DFT results

the reaction N2H4* → NH2NH* + H* on Ru(10-15) precovered with 2.2 tmm per nm², 1.35 nm² cell, tmm: trimethylenemethane / harmonic transition-state theory on RPBE//rev-vdW-DF2 (remark: the layer rearranges into a lower form than its reference; the layer has a lower arrangement that the search missed; counts from the reactant's rearranged layer; the search may have missed a lower arrangement of the layer) / log10(k_1/s⁻¹), forward step, T = 200 °C: 7.7 / log10(k_1/s⁻¹), forward step, T = 300 °C: 8.6 / log10(k_1/s⁻¹), forward step, T = 400 °C: 9.4 / log10 k_b (s⁻¹ per site, unit coverages) at 300 °C: 5.6
dissociation of adsorbed HfNF into adsorbed HfN and F on Hf/N-terminated HfN(100) / harmonic transition-state theory on RPBE//rev-vdW-DF2 / log10(k_1/s⁻¹), forward step, T = 200 °C: 0.9 / log10(k_1/s⁻¹), forward step, T = 300 °C: 2.9 / log10(k_1/s⁻¹), forward step, T = 400 °C: 4.4 / log10 k_b (s⁻¹ per site, unit coverages) at 300 °C: 4.9
reaction MoHCp(CO)3* + H* → MoCp(CO)3* + H2* on Mo(110) precovered with 11.4 H per nm², 1.75 nm² cell / harmonic transition-state theory on r2SCAN+rVV10//rev-vdW-DF2 (remark: the same calculation in rev-vdW-DF2 missed its lab check on clean surfaces' barriers; it may split as it lands; the barrier may be far too high, as the path may not begin at the reactant's lowest pose; only an estimate, as no saddle converged; may be too fast, as any rise to the separated fragments isn't counted) / log10 k_fwd (s⁻¹ per site, unit coverages) at 200 °C: 1.9 / log10 k_fwd (s⁻¹ per site, unit coverages) at 300 °C: 3.7 / log10 k_fwd (s⁻¹ per site, unit coverages) at 400 °C: 4.9
reaction Zr(CH3CH(CH2)CH3)Cp2Cl* → ZrCp2Cl* + CH3CH(CH2)CH3* on Al-terminated D023-ZrAl3(110) / harmonic transition-state theory on RPBE//rev-vdW-DF2 (remark: the saddle is mainly another motion than the bond's breaking) / log10(k_1/s⁻¹), forward step, T = 200 °C: 3.5 / log10(k_1/s⁻¹), forward step, T = 300 °C: 5.0 / log10(k_1/s⁻¹), forward step, T = 400 °C: 6.0 / log10 k_b (s⁻¹ per site, unit coverages) at 300 °C: -1.2
the reaction SiBrN(CH3)2* → N(CH3)2* + SiBr* on Si-terminated C49-TiSi2(021) (axes a < c < b) / harmonic transition-state theory on r2SCAN+rVV10//rev-vdW-DF2 (remark: the same calculation in rev-vdW-DF2 missed its lab check on barriers) / log10(k_1/s⁻¹), forward step, T = 200 °C: 10.0 / log10(k_1/s⁻¹), forward step, T = 300 °C: 10.5 / log10(k_1/s⁻¹), forward step, T = 400 °C: 11.0 / log10 k_b (s⁻¹ per site, unit coverages) at 300 °C: 6.4
Co(PF3)4(ads) → Co(PF3)3(ads) + PF3(ads) on mixed-terminated (Co/Si) CoSi2(110) / harmonic transition-state theory on rev-vdW-DF2 (remark: this method missed its lab check on barriers) / log10(k_1/s⁻¹), forward step, T = 200 °C: 7.2 / log10(k_1/s⁻¹), forward step, T = 300 °C: 7.9 / log10(k_1/s⁻¹), forward step, T = 400 °C: 8.4 / log10 k_b (s⁻¹ per site, unit coverages) at 300 °C: -16.8
Ta(CH3)3Cl2(a) → Ta(CH3)3Cl(a) + Cl(a) on Al-terminated Al3Ta(110) predosed to a coverage of 17.9 Ta atoms/nm², 1.4 nm² cell / harmonic transition-state theory on r2SCAN+rVV10//rev-vdW-DF2 (remark: the same calculation in rev-vdW-DF2 missed its lab check on clean surfaces' barriers; it may split as it lands; may be too fast, as any rise to the separated fragments isn't counted) / log10(k_1/s⁻¹), forward step, T = 200 °C: 9.5 / log10(k_1/s⁻¹), forward step, T = 300 °C: 10.0 / log10(k_1/s⁻¹), forward step, T = 400 °C: 10.4
surface dissociation step CH3N* + * → CH3* + N* on Al/Ru-terminated RuAl(110) / harmonic transition-state theory on RPBE//rev-vdW-DF2 / log10(k_1/s⁻¹), forward step, T = 200 °C: -2.4 / log10(k_1/s⁻¹), forward step, T = 300 °C: 0.3 / log10(k_1/s⁻¹), forward step, T = 400 °C: 2.3 / log10 k_b (s⁻¹ per site, unit coverages) at 300 °C: 0.6
reaction of adsorbed ZnI with adsorbed H to form adsorbed Zn and adsorbed HI on Cu(111) / harmonic transition-state theory on RPBE//rev-vdW-DF2 (remark: an adsorbate has partly split; only an estimate, as no saddle converged) / log10 k_fwd (s⁻¹ per site, unit coverages) at 200 °C: -1.0 / log10 k_fwd (s⁻¹ per site, unit coverages) at 300 °C: 1.7 / log10 k_fwd (s⁻¹ per site, unit coverages) at 400 °C: 3.6
reaction AlI3* + CuCl* → AlClI3* + Cu* on Al/Cu-terminated η2-CuAl(001) (axes b < c < a) / harmonic transition-state theory on rev-vdW-DF2 (remark: this method missed its lab check on barriers; the barrier may be too low, as DFT didn't follow the whole path) / log10 k_fwd (s⁻¹ per site, unit coverages) at 200 °C: 9.2 / log10 k_fwd (s⁻¹ per site, unit coverages) at 300 °C: 9.8 / log10 k_fwd (s⁻¹ per site, unit coverages) at 400 °C: 10.2 / log10 k_b (s⁻¹ per site, unit coverages) at 300 °C: 11.9
the reaction NO* → N* + O* on Rh(100) / harmonic transition-state theory on r2SCAN+rVV10//rev-vdW-DF2 (remark: the same calculation in rev-vdW-DF2 missed its lab check on barriers) / log10(k_1/s⁻¹), forward step, T = 200 °C: 7.8 / log10(k_1/s⁻¹), forward step, T = 300 °C: 8.6 / log10(k_1/s⁻¹), forward step, T = 400 °C: 9.1 / log10 k_b (s⁻¹ per site, unit coverages) at 300 °C: -2.2
reaction Ni(Cp)* → Ni* + (Cp)* on Ni/Si-terminated NiSi(010) (axes b < a < c) / harmonic transition-state theory on optB88-vdW//rev-vdW-DF2 (remark: the same calculation in rev-vdW-DF2 missed its lab check on barriers) / log10(k_1/s⁻¹), forward step, T = 200 °C: 5.7 / log10(k_1/s⁻¹), forward step, T = 300 °C: 6.9 / log10(k_1/s⁻¹), forward step, T = 400 °C: 7.8 / log10 k_b (s⁻¹ per site, unit coverages) at 300 °C: 5.3
the reaction Zn(C2H5)Cl* → ZnCl* + C2H5* on Ir(111) / harmonic transition-state theory on optB88-vdW//rev-vdW-DF2 (remark: the same calculation in rev-vdW-DF2 missed its lab check on barriers; a bond is so stretched that an adsorbate may be little more than its pieces) / log10(k_1/s⁻¹), forward step, T = 200 °C: 7.6 / log10(k_1/s⁻¹), forward step, T = 300 °C: 8.2 / log10(k_1/s⁻¹), forward step, T = 400 °C: 8.7
dissociation of adsorbed SiH3Cl into SiH3* and Cl* on Si-terminated NbSi2(10-12) bearing 7.8 CH3O per nm², 1.53 nm² cell / harmonic transition-state theory on r2SCAN+rVV10//rev-vdW-DF2 (remark: the same calculation in rev-vdW-DF2 missed its lab check on clean surfaces' barriers; the surface itself rearranges; an adsorbed state may be short-lived; it may split as it lands; the saddle has no imaginary mode on a rigid slab; the layer rearranges into a higher form than its reference, and a lower one may exist; the barrier may be too low, as DFT didn't follow the whole path) / log10(k_1/s⁻¹), forward step, T = 200 °C: -9.8 / log10(k_1/s⁻¹), forward step, T = 300 °C: -6.4 / log10(k_1/s⁻¹), forward step, T = 400 °C: -4.0
the reaction Mo((CH3)3CN)2(N(CH3)2)* → Mo((CH3)3CN)(N(CH3)2)* + (CH3)3CN* on Mo/Si-terminated tetragonal MoSi2(110) / harmonic transition-state theory on rev-vdW-DF2 (remark: this method missed its lab check on barriers; the saddle has no imaginary mode on a rigid slab) / log10(k_1/s⁻¹), forward step, T = 200 °C: 5.4 / log10(k_1/s⁻¹), forward step, T = 300 °C: 6.7 / log10(k_1/s⁻¹), forward step, T = 400 °C: 7.6 / log10 k_b (s⁻¹ per site, unit coverages) at 300 °C: -1.9
dissociation of adsorbed COOH into adsorbed CO and OH on the Al-terminated NiAl(100) surface / harmonic transition-state theory on r2SCAN+rVV10//rev-vdW-DF2 (remark: the same calculation in rev-vdW-DF2 missed its lab check on barriers) / log10(k_1/s⁻¹), forward step, T = 200 °C: 7.1 / log10(k_1/s⁻¹), forward step, T = 300 °C: 8.2 / log10(k_1/s⁻¹), forward step, T = 400 °C: 8.9 / log10 k_b (s⁻¹ per site, unit coverages) at 300 °C: -5.0
the reaction SiH2Cl2* → SiH2Cl* + Cl* on Ru/Si-terminated CsCl-type RuSi(110) precovered with 6.2 CO per nm², 0.97 nm² cell / harmonic transition-state theory on r2SCAN+rVV10//rev-vdW-DF2 (remark: the same calculation in rev-vdW-DF2 missed its lab check on clean surfaces' barriers) / log10(k_1/s⁻¹), forward step, T = 200 °C: 1.8 / log10(k_1/s⁻¹), forward step, T = 300 °C: 3.7 / log10(k_1/s⁻¹), forward step, T = 400 °C: 5.0 / log₁₀ of the reaction probability per gas-surface collision at 300 °C, without blocking by the layer: -2.2
reaction Al(N(CH3)2)2(Me-amd)* → Al(N(CH3)2)2* + Me-amd* on Al-terminated Ni2Al3(10-11), Me-amd: N,N'-dimethylacetamidinate / harmonic transition-state theory on rev-vdW-DF2 (remark: this method missed its lab check on barriers; the barrier may be far too high, as the path may not begin at the reactant's lowest pose; no saddle, as the path falls straight to the products) / log10(k_1/s⁻¹), forward step, T = 200 °C: 8.5 / log10(k_1/s⁻¹), forward step, T = 300 °C: 9.4 / log10(k_1/s⁻¹), forward step, T = 400 °C: 10.1 / log10 k_b (s⁻¹ per site, unit coverages) at 300 °C: 4.8 / log10 γ at 300 °C, γ = reaction probability per gas-surface collision: 0.0
step in which adsorbed W(CH3)6 and adsorbed O react to give adsorbed W(CH2)(CH3)5 and adsorbed OH on W(110) / harmonic transition-state theory on r2SCAN+rVV10//rev-vdW-DF2 (remark: the same calculation in rev-vdW-DF2 missed its lab check on barriers) / log10 k_fwd (s⁻¹ per site, unit coverages) at 200 °C: 0.4 / log10 k_fwd (s⁻¹ per site, unit coverages) at 300 °C: 2.4 / log10 k_fwd (s⁻¹ per site, unit coverages) at 400 °C: 3.9 / log10 k_b (s⁻¹ per site, unit coverages) at 300 °C: -15.3
the reaction SiHCl3* → SiHCl2* + Cl* on Si-terminated Mo3Si(110) precovered with 8.9 Si per nm², 1.35 nm² cell / harmonic transition-state theory on RPBE//rev-vdW-DF2 (remark: the reactant is unbound in this method, so this means little) / log10(k_1/s⁻¹), forward step, T = 200 °C: 2.9 / log10(k_1/s⁻¹), forward step, T = 300 °C: 4.4 / log10(k_1/s⁻¹), forward step, T = 400 °C: 5.6
the reaction SiH2SiH2* → 2 SiH2* on Si/Ti-terminated Ti5Si3(0001) / harmonic transition-state theory on optB88-vdW//rev-vdW-DF2 (remark: the same calculation in rev-vdW-DF2 missed its lab check on barriers; the program warned about an electronic state) / log10(k_1/s⁻¹), forward step, T = 200 °C: 5.1 / log10(k_1/s⁻¹), forward step, T = 300 °C: 6.6 / log10(k_1/s⁻¹), forward step, T = 400 °C: 7.6 / log10 k_b (s⁻¹ per site, unit coverages) at 300 °C: 1.5
reaction Al(CH3)2Cl* → Al(CH3)Cl* + CH3* on Al-terminated γ-TiAl(110) precovered with 8.8 CH3 per nm², 1.37 nm² cell / harmonic transition-state theory on rev-vdW-DF2 (remark: this method missed its lab check on clean surfaces' barriers; the surface itself rearranges; the layer rearranges into a lower form than its reference; an adsorbed state may be short-lived; the layer has a lower arrangement that the search missed; the barrier may be too high, as the path starts above the reactants' lowest state; the saddle has no imaginary mode on a rigid slab; counts from the reactant's rearranged layer; the top may be too high, as its layer is in a higher form than the reactant's; the search may have missed a lower arrangement of the layer; may include a further rebuilding of the surface; the layer is metastable; DFT didn't follow the whole path; may be too fast, as any rise to the separated fragments isn't counted) / log10(k_1/s⁻¹), forward step, T = 200 °C: 7.0 / log10(k_1/s⁻¹), forward step, T = 300 °C: 7.9 / log10(k_1/s⁻¹), forward step, T = 400 °C: 8.5
cleavage of Si3H8* into SiH3SiHSiH3* and H* on the (100) face of Co/Si-terminated CoSi predosed with 1.3 iPr-amd per square nanometre, 1.56 nm² cell, iPr-amd: N,N'-diisopropylacetamidinate / harmonic transition-state theory on RPBE//rev-vdW-DF2 (remark: an adsorbate has partly split; an adsorbed state may be short-lived; it may split as it lands) / log10(k_1/s⁻¹), forward step, T = 200 °C: 10.7 / log10(k_1/s⁻¹), forward step, T = 300 °C: 11.1 / log10(k_1/s⁻¹), forward step, T = 400 °C: 11.5